DFT results

SiGe7 [P-43m], neutral H interstitial, 32-atom cell | PBEsol | largest shift of a host atom 0.503 Å
Janus SnSSe | LDA (remark: doubtful: it includes the strain energy of another functional's geometry) | formation energy -0.40 eV per atom
cubic SrZrO3 | PBE | lattice constant a 4.172 Å | density 5.187 g/cm³ | mean distance to the nearest neighbour 2.259 Å | mean distance from Zr to its 6 nearest neighbours 2.086 Å [measured: a = 4.154 Å (cubic perovskite), density 5.48 g/cm³ (cubic perovskite, pycnometry)]
ScAuSi [P-6m2, hexagonal], Au-site In, 1 in 8 | r2SCAN | substitution energy 2.07 eV
rutile TiO2 [P42/mnm], (100) surface, 9.2 Å film | PBEsol | mean distance to the nearest neighbour 1.847 Å | distance between the film's outermost nuclei 8.804 Å | shortest distance between two atoms 1.828 Å
periclase (MgO), (0 0 1) facet, 10.4 Å film | PBE | electron affinity 1.46 eV [measured: MgO (Fm-3m): electron affinity 1 eV]
Si5GeN8 [R-3m, rhombohedral] | PBEsol | energy of mixing from Ge3N4 and Si3N4 in the Fd-3m structure 33.72 meV/atom
AuAg3Cu8Sn4 [Cm, monoclinic] | r2SCAN | density of states within about 0.4 eV of the Fermi level 0.274 states/eV per atom
AuCuSb2 (10-10) [P-3m1, trigonal], 11.3 Å film | PBEsol (remark: doubtful: it includes the strain energy of another functional's geometry) | surface energy 0.56 J/m²
InGa3Al2N6 [P3m1], neutral Ga vacancy (site 2 of 3), 36-atom cell, from the pure elements | MACE-MPA-0+D3(BJ) (machine-learned potential) | formation energy 6.97 eV
GeSnO4 (0 1 0) [Cmmm, orthorhombic], 10.0 Å film | HSE06@PBE | ionization potential 8.54 eV
zinc-blende MgSe [F-43m], (110) surface, 8.4 Å film | r2SCAN | surface energy 0.54 J/m²